Computed values

- (0001) face of β-Si3N4 bearing 6.0 NH2 and 6.0 NH per 100 Å², reaction Ga-N-H* + BCl3 → Ga-N-BCl2* + HCl (next cycle's ligand exchange; following N-H* + GaMe3 → N-GaMe2* + CH4 and then N-GaMe2* + NH3 → N-GaMe(NH2)* + CH4 and then N-GaMe(NH2)* + NH3 → N-Ga(NH2)2* + CH4; the grafted Ga is bonded to one N and one NH2 of the surface), cell area 1.50 nm²: HSE06-D3(BJ)//r²SCAN+rVV10 (remark: not checked against measurements) energy change on reactant adsorption (adsorbed minus separated) -2.33 eV, ΔE_rxn (separated reactants → separated products) -0.75 eV, reaction energy at the best site found, after byproduct desorption and relative to the separated reactants -0.96 eV, ΔE (separated reactants → adsorbed products, before desorption) -1.40 eV, energy required to desorb the gaseous product 0.65 eV